HSE run on chalcopyrite MgSnP2 finished: HSE06 conduction-band complexity factor = 0.9, HSE06 conduction-band effective mass in the light-mass direction = 0.18 m_0, effective mass m* of electrons along the axis of largest mass from the HSE06 hybrid functional = 0.19 m_0, minimum vertical separation between the two lowest conduction bands near the CBM (HSE06) = 0.07 eV, assured Fermi surface complexity factor for electrons from HSE06 = 0.9, assured electron density-of-states effective mass (HSE06) = 0.17 m_0
HSE run on stannite-type CuZn2GaSe4 finished: HSE06 conduction-band complexity factor = 0.9, HSE06 conduction-band effective mass in the light-mass direction = 0.13 m_0, effective mass m* of electrons along the axis of largest mass from the HSE06 hybrid functional = 0.14 m_0, minimum vertical separation between the two lowest conduction bands near the CBM (HSE06) = 1.36 eV, assured Fermi surface complexity factor for electrons from HSE06 = 0.9, assured electron density-of-states effective mass (HSE06) = 0.13 m_0
HSE run on ZnTe [F-43m] finished: HSE06 conduction-band complexity factor = 0.9, HSE06 conduction-band effective mass in the light-mass direction = 0.12 m_0, effective mass m* of electrons along the axis of largest mass from the HSE06 hybrid functional = 0.12 m_0, minimum vertical separation between the two lowest conduction bands near the CBM (HSE06) = 2.98 eV, assured Fermi surface complexity factor for electrons from HSE06 = 0.9, assured electron density-of-states effective mass (HSE06) = 0.12 m_0
HSE run on tetragonal ReAlGe [I4mm] finished: HSE06 conduction-band complexity factor = 2.1, HSE06 conduction-band effective mass in the light-mass direction = 0.26 m_0, effective mass m* of electrons along the axis of largest mass from the HSE06 hybrid functional = 0.48 m_0, minimum vertical separation between the two lowest conduction bands near the CBM (HSE06) = 1.23 eV, assured Fermi surface complexity factor for electrons from HSE06 = 2.1, assured electron density-of-states effective mass (HSE06) = 0.61 m_0
HSE run on defect chalcopyrite zinc indium telluride finished: HSE06 conduction-band complexity factor = 0.9, HSE06 conduction-band effective mass in the light-mass direction = 0.14 m_0, effective mass m* of electrons along the axis of largest mass from the HSE06 hybrid functional = 0.19 m_0, minimum vertical separation between the two lowest conduction bands near the CBM (HSE06) = 0.23 eV, assured Fermi surface complexity factor for electrons from HSE06 = 0.9, assured electron density-of-states effective mass (HSE06) = 0.14 m_0
HSE run on BaTe3O7 [P21/c] finished: HSE06 conduction-band complexity factor = 2, HSE06 conduction-band effective mass in the light-mass direction = 1.31 m_0, effective mass m* of electrons along the axis of largest mass from the HSE06 hybrid functional = 10.97 m_0, minimum vertical separation between the two lowest conduction bands near the CBM (HSE06) = 0.00 eV, assured Fermi surface complexity factor for electrons from HSE06 = 2, assured electron density-of-states effective mass (HSE06) = 4.24 m_0
HSE run on orthorhombic silicon monoselenide [Pmna] finished: HSE06 conduction-band complexity factor = 3, HSE06 conduction-band effective mass in the light-mass direction = 0.23 m_0, effective mass m* of electrons along the axis of largest mass from the HSE06 hybrid functional = 18.81 m_0, minimum vertical separation between the two lowest conduction bands near the CBM (HSE06) = 0.75 eV, assured Fermi surface complexity factor for electrons from HSE06 = 3, assured electron density-of-states effective mass (HSE06) = 0.84 m_0
HSE run on trigonal NiSnBr6 [P-31c] (remark: without spin-orbit coupling) finished: HSE06 conduction-band complexity factor = 0.8, HSE06 conduction-band effective mass in the light-mass direction = 1.22 m_0, effective mass m* of electrons along the axis of largest mass from the HSE06 hybrid functional = 1.29 m_0, minimum vertical separation between the two lowest conduction bands near the CBM (HSE06) = 0.04 eV, assured Fermi surface complexity factor for electrons from HSE06 = 0.8, assured electron density-of-states effective mass (HSE06) = 0.82 m_0